Calculations on B diffusion along the Σ13 (431)[-111] symmetric tilt grain boundary in bcc W with r²SCAN (remark: this method missed its lab check) yield an energy of B in the substitutional position above its ground-state configuration there of 1.77 eV and an E(B_i) − E(most stable B state there) of 0.00 eV.

With HSE06-D3(BJ)//r2SCAN+rVV10, we obtain for the reaction O-H* + ZnEt2 → O-ZnEt* + C2H6 (first ligand exchange) on 4H-SiC(0001) with a monolayer of OH bonded atop the surface Si atoms, one per Si (0.98 nm² surface cell) (remark: on the hexagonally stacked one of this polytype's two terraces) an energy of the slab's lowest unoccupied state relative to the vacuum level after reaction and removal of any gas-phase product of -3.16 eV.

With G0W0@ωB97X-D3(BJ)//ωB97X-D3(BJ), we obtain for gaseous NHBr (name: bromohydridonitrogen) (remark: not checked against measurements) a negative of the energy of occupied level 7 relative to vacuum, counted from the highest, degenerate levels grouped of 15.8 eV, a negative of the energy of occupied level 8 relative to vacuum, counted from the highest, degenerate levels grouped of 16.2 eV, a negative of the energy of occupied level 9 relative to vacuum, counted from the highest, degenerate levels grouped of 22.8 eV, a negative of the energy of occupied level 10 relative to vacuum, counted from the highest, degenerate levels grouped of 23.6 eV, a negative of the energy of occupied level 11 relative to vacuum, counted from the highest, degenerate levels grouped of 27.8 eV and a negative of the energy of occupied level 12 relative to vacuum, counted from the highest, degenerate levels grouped of 28.7 eV.

With r²SCAN, we obtain for N at a vacancy trap on the V sublattice of VSi2 (P6222) (N in 4-fold Si coordination) a QTAIM atomic charge q(N) of -2.17 e and a N Bader volume of 12.2 Å³.

Calculations on atomic O adsorbed on Ru(10-15) precovered with 1.2 dmbd per nm² (1.69 nm² cell, dmbd: 2,3-dimethylbutadiene) with optB88-vdW//rev-vdW-DF2 (remark: the same calculation in rev-vdW-DF2 missed its lab check on clean surfaces) yield a formation energy (reference species: H2O(g), H2(g)) of -0.92 eV.

Calculations on an ordered monolayer of the alcohol C10H5F17O (R-OH → RO* + H*, R = 1H,1H,2H,2H-perfluorodecyl, H* on a surface anion) on bare tetragonal SrTiO3(001), TiO2-ended (3.3 molecules per nm², 1 per cell) with rev-vdW-DF2 yield a N_gauche in the tails of 0 per cell, an average number of bonds between adsorbate and surface, Nb of 1 per molecule and a molecule–substrate bond length d(O–Ti) of 1.83 angstrom.

With HSE, we obtain for a missing Ge atom close to the SiO2/Ge(001) heterointerface (4.9 Å from interface 1 into the Ge, bonded to 4 Ge atoms) (remark: one site in one model; not converged with the cell's size; this method missed its lab check) a trap energy ET − EV for the 0/-1 transition, referenced to the Ge valence band of 0.05 eV, an energy from the 0/-1 defect level up to the conduction band minimum of germanium of 0.62 eV, a 0/-1 trap level above the valence band edge of amorphous SiO2 of 3.45 eV, a (0/-1) charge transition level below the CBM of amorphous SiO2 of 4.03 eV, a trap energy ET − EV for the -1/-2 transition, referenced to the Ge valence band of 0.28 eV and an energy from the -1/-2 defect level up to the conduction band minimum of germanium of 0.39 eV.

Calculations on the gas-phase protolysis BF2CH3 + HF → BF3 + CH4 with PW6B95-D3(BJ)//ωB97X-D3(BJ) (remark: the same calculation in ωB97M-V missed its lab check on activation energies) yield a ΔH‡(298 K) relative to separated reactants on the singlet surface of 101.1 kJ mol⁻¹.

Calculations on the SiCl4 adsorbate on the Si termination of NbSi2(10-12) with an existing CH3 adlayer (6.5 CH3 nm⁻²) (1.53 nm² surface supercell) with optB88-vdW//rev-vdW-DF2 (remark: the same calculation in rev-vdW-DF2 missed its lab check on clean surfaces; the surface itself rearranges; may include a further rebuilding of the surface) yield an adsorption energy, with more negative values meaning stronger binding of -0.51 eV and an E_ads − E_ads(clean surface), positive if weaker of 0.01 eV.

With r²SCAN, we obtain for H_i in a-In-Zn-O (In:Zn = 1:1) (structure 1, 162 atoms per cell, EF = EC, μ = ½E(H2)) (remark: a learned potential made the glass; the activation energy is too high, to judge by measurements) a formation plus migration energy for long-range diffusion, from the lowest-energy site, charge state +1 of -0.22 eV.

Calculations on the reaction O-Y(MeCp)2* + H2O → O-Y(MeCp)(OH)* + MeCpH (co-reactant's ligand exchange; following O-H* + Y(MeCp)3 → O-Y(MeCp)2* + MeCpH; the grafted Y is bonded to one O and one OH of the surface) on bixbyite Y2O3(111) with a bridging hydroxyl coverage of 3.1 OH/nm² (surface cell area 1.94 nm²) with rev-vdW-DF2//r2SCAN+rVV10 (remark: r2SCAN+rVV10 missed its lab check on barriers; the barrier may be largely the molecule's release from another site; the path ends above the lowest product, and the step's own rise may be far lower) yield an energetic span δE, max(Ej − Ei) with state j after state i, desorption included of 1.17 eV.

Calculations on a Ga atom (bonded to 4 O at 1.84 to 1.91 Å) in amorphous In-Ga-Zn oxide (In:Ga:Zn = 2:3:1) (defect-free, quenched sample 4) with r²SCAN (remark: such values missed their lab check; a learned potential made the glass) yield a ⁷¹Ga quadrupole coupling constant (C_Q) of 12.2 MHz and a η (EFG) of 0.88.

With rev-vdW-DF2, we obtain for Ta adatom on Si-precovered (15.7 per nm²), Si-terminated TaSi2(10-12) (1.53 nm² surface supercell) (remark: the surface itself rearranges; the layer rearranges into a lower form than its reference; an adsorbed state may be short-lived; the layer is metastable) a d(Ta_ads–Si_surf), shortest of 2.42 angstrom and a shortest bond between an Ta atom of the adsorbate and an Ta atom of the surface of 3.08 angstrom.

With r2SCAN molecular dynamics, we obtain for one impact of a neutral 15 eV Ar atom on H-terminated Si(100)-(2×1) (one H per dimer atom) (incident along the surface normal, impact point 0.1 Å from the centre of the widest gap among the topmost atoms, path 1.91 Å from Si at 1.2 Å below the top and 0.15 Å from Si at 2.5 Å below the top, substrate at 0 K, depths relative to the highest host atom, positive downward) (remark: one trajectory, not a mean) a kinetic energy (KE) of the substrate atoms at a simulation time of 490.3 fs of 7.04 eV and a kinetic energy (KE) of the substrate atoms at a simulation time of 532.1 fs of 4.66 eV.

Calculations on an O atom (bonded to 1 H at 1.04 Å and 2 Si at 1.74 to 1.79 Å; bonded to the added H; 0.4 Å into the amorphous SiO2 from the interface) at interstitial H (charge +1; 1.3 Å into the amorphous SiO2 from the interface) in a stack of SiO2/4H-SiC(1-100) with r2SCAN ΔSCF on HSE06 geometries (remark: atoms' shifts narrowly missed their lab check; one small model of the interface) yield an O 1s BE shift (reference: mean peak position inside the amorphous SiO2, defect absent) of 2.20 eV.

Calculations on a surface Zr atom (bonded to 6 O, and to Cl of the adsorbate; 1.6 Å below the adsorbate-free surface's top heavy atom) beside the adsorbed product of the step O-H* + TaCl5 → O-TaCl4* + HCl on OH-terminated m-ZrO2(-111) (4.5 bridging OH nm⁻²) (adsorbed at a surface density of 0.75 × 10¹⁴ per cm²) with r2SCAN ΔSCF on r2SCAN+rVV10 geometries (remark: its lab check passed, but had no case like this; the product may have lower forms; less sure for a transition metal in a compound) yield a Zr 3d5/2 CLS relative to the substrate component of -0.20 eV, an initial-state Zr 3d5/2 chemical shift referenced to the substrate signal of -0.27 eV and a final-state relaxation term in BE(Zr 3d5/2) − BE(substrate Zr 3d5/2) of 0.07 eV.

Calculations on the reaction Si-C + CH3OH → Si-OCH3 + H-C of one molecule with one Si-C bond in H-free a-SiO_xC_y with 9 at.% C (cell composition Si42C10O64) (for a representative 1.93 Å bond between the Si under attack (bound to 2 O, 2 C) and the leaving-group C (bound to 4 Si, at 109°, 113° and 117° to the bond)) with rev-vdW-DF2 on r2SCAN+rVV10 geometries (remark: barely checked against measurements; the glass is a bond-switching model; other bonds change too; probably about 0.2 eV too low, to judge by coupled cluster on molecules; includes the molecule's move from another atom, where it may react more easily) yield a ΔE‡ relative to the molecule's lowest minimum beside the bond of 3.97 eV.

With B2GP-PLYP-D3(BJ)//ωB97X-D3(BJ), we obtain for gaseous Zr(NMe2)3(O2CH) (name: tris(dimethylamido)(formato)zirconium) (remark: not checked against measurements; the ion is at best metastable) an adiabatic electron affinity of -0.36 eV and an E(neutral) − E(anion) at the anion's equilibrium geometry of 0.09 eV.

With r2SCAN-D4//ωB97X-D3(BJ), we obtain for the gas-phase protolysis AlH(CH3)F + HF → AlHF2 + CH4 (remark: the same calculation in ωB97M-V missed its lab check on activation energies) a ΔH‡(298 K) relative to separated reactants on the singlet surface of -40.4 kJ mol⁻¹.

Calculations on gaseous TiF4(NCMe) (name: (acetonitrile)tetrafluorotitanium) with G0W0@ωB97X-D3(BJ)//ωB97X-D3(BJ) (remark: not checked against measurements) yield a negative of the energy of occupied level 13 relative to vacuum, counted from the highest, degenerate levels grouped of 30.3 eV and a negative of the energy of occupied level 14 relative to vacuum, counted from the highest, degenerate levels grouped of 35.5 eV.

Calculations on Gd-doped orthorhombic Pbcn HfO2 with 6.25% of cation sites doped and charge-compensating O vacancies on 1.56% of O sites (epitaxially strained to the (111) plane of the polar phase at +3% biaxial strain, in its own lowest-energy orientation, single Hf30Gd2O63 SQS) with GGA-PBEsol (remark: not checked against measurements) yield a smallest of the three pseudocubic lattice parameters of 5.049 angstrom, a median of the three pseudocubic lattice parameters of 5.217 angstrom and a largest pseudocubic lattice parameter of 5.539 angstrom.

Calculations on an N atom (in C9H17N2Zr; bonded to 2 C and Zr, and to Hf of the surface; one of 2 alike) of the adsorbed product of the step ZrCp(NMe2)3 → Zr(C5H5)(NMe2)2* + NMe2* on clean (-111)-oriented monoclinic HfO2 surface (adsorbed at a surface density of 0.76 × 10¹⁴ per cm²) with r2SCAN+rVV10 (remark: the product may have lower forms) yield an internuclear distance of the nitrogen-carbon bond of 1.47 angstrom, an internuclear distance of the nitrogen-zirconium bond of 2.19 angstrom, a distance from adsorbate N to the bonded surface Hf atom of 2.47 angstrom and a height above the topmost non-hydrogen atom of the adsorbate-free surface of 1.6 angstrom.

Calculations on an ordered monolayer of the amine C18H39N (R-NH2 → RNH2*, R = octadecyl) on clean Ir(111) (coverage 4.49 molecules nm⁻², 2 per surface cell) with BEEF-vdW on rev-vdW-DF2 geometries (remark: this kind of calculation missed its lab check; such changes were mostly too negative) yield a change in work function after coating (Δφ) of -3.38 eV.

Calculations on a vacancy of Ga next to a vacancy of O in InGaZnO4 (P2/m) (with its cations ordered, on the O site with 2 Ga + 2 Zn neighbours at a mean 1.99 Å, net spin 1 μB at charge +2 and 2 μB at charge +1, in a metastable form at charge +2) with HSE (remark: may be a broken-symmetry spin state; one charge is never the lowest (negative U); the carrier's state changes on the way, so the curve is extrapolated; from an extrapolated curve; such barriers missed their lab check, and real ones can be far lower) yield an Eb,n (classical, CC diagram, q = +2 before capture) of 0.85 eV and a Marcus activation energy for electron capture by the defect in charge state +2 of 0.78 eV.

With TASK, we obtain for interstitial hydrogen close to the interface between pseudomorphic In0.5Ga0.5P and GaAs(001) (depth 5.3 Å in In0.5Ga0.5P from interface 1, P-bonded (1) at charge +1, Ga-bonded (1) at charge -1) (remark: one site in one model; its depth differs with its charge; the same calculation in HSE06 missed its lab check) an effective correlation energy U_eff at charge state 0 of -0.82 eV.

Calculations on Pt migration by the vacancy mechanism in Ti3SiC2 (P63/mmc) (on Si's site, paired with a vacancy of Si) with RPBE on r2SCAN geometries (remark: the same calculation in r2SCAN missed its lab check; diffusion in real samples may be far faster) yield a diffusion activation energy at the equilibrium vacancy concentration, bulk Si reference of 2.59 eV.

Calculations on water-induced Si–O bond scission in aqueous Si(OH)2F-OSiH3 (a molecular model of SiO2) (microsolvated by 4 additional waters, in pure water, associative channel) with LC-ωPBE-D3(BJ)/SMD//B3LYP-D4 (remark: this method missed its lab check) yield a Δ‡G at 25 °C (greatest increase from the reactants or any preceding local minimum) of 56.5 kJ mol⁻¹ and a log10 k (Eyring, per bond, k in s⁻¹, 25 °C, pure water) of 2.9.

With HSE, we obtain for N on O's site next to Ta on Hf's site in HfZrO4 (Pc) (polar orthorhombic phase, Hf and Zr in alternate (001) planes, charge +1, spin 1/2, on the O site with 2 Hf and 1 Zr at a mean 2.11 Å, about C1 symmetry, nucleus: Ta with 1 N at 2.00 Å and 6 O at 2.01 to 2.17 Å, part of the defect, 2.0 Å from the atom with the most spin) (remark: transition-metal guests' couplings missed their lab check; this charge is never the stable one; the isotropic part lacks core polarization; in a test radical the isotropic part was over 25% off the all-electron value) a ¹⁸¹Ta anisotropic hyperfine parameter b (A∥ = a + 2b) of 2.37 MHz.

Calculations on the band of the twist of CH2 bonded to C and N (2 modes per cell) at the reacting site after the step O-H* + SiMe3(NEt2) → O-SiMe2(NEt2)* + CH4 on (101) surface of α-cristobalite SiO2 with 4.9 Q³ silanols/nm² (1.6 nm² supercell) with r2SCAN+rVV10 (remark: such values missed their lab check in r2SCAN+rVV10; the product may have lower forms) yield a harmonic wave number of the lowest-energy mode in the band of 1331 cm-1 and a highest harmonic frequency in the band of 1354 cm-1.

With RPBE//r2SCAN+rVV10, we obtain for the etch step (*Ge)2(*GeBr)GeBr + F(g) → (*Ge)2GeBrF + *GeBr• (F• breaking the Ge-Ge dimer bond) on Ge(100)-(2×1):Br with one Br on each dimer atom (surface unit cell of 1.28 nm²) (remark: r2SCAN+rVV10 missed its lab check on barriers; a barrierless path may exist; any barrier to the etchant's arrival is left out; its electronic state is in doubt; semilocal DFT tends to lower or remove radicals' barriers; the saddle covers only a later part of the step) an Ea from the initial state of the path of 0.42 eV and a saddle-point energy relative to the separated reactants of -2.21 eV.

With LDA on r2SCAN+rVV10 geometries, we obtain for a shorted capacitor of wurtzite Al0.67Sc0.33N (0001) on Pt(111) and under Pd(111) (8 cation planes thick, ordered alloy with zigzag chains of the rarer cation, fcc Pt and fcc Pd strained to fit the film, abrupt single-domain model) (remark: not checked against measurements; such voltages were far off in lab checks, mostly with the wrong sign) an internal bias voltage at zero displacement field (top minus bottom electron barrier height) of -0.03 V.

Calculations on H interstitial in 4:1:1 (In:Ga:Sn) amorphous In-Ga-Sn oxide (number of atoms: 155, sample index: 6) with HISS + transition-state theory with r2SCAN prefactors (remark: a learned potential made the glass; the activation energy is too high, to judge by measurements on In-Ga-Zn oxides) yield a log10 of the defect diffusion coefficient in cm²/s for charge state +1 at 100 °C of -22.8, a log10 of the defect diffusion coefficient in cm²/s for charge state +1 at 200 °C of -18.3, a log10 of the defect diffusion coefficient in cm²/s for charge state +1 at 300 °C of -15.3 and a log10 of the defect diffusion coefficient in cm²/s for charge state +1 at 400 °C of -13.1.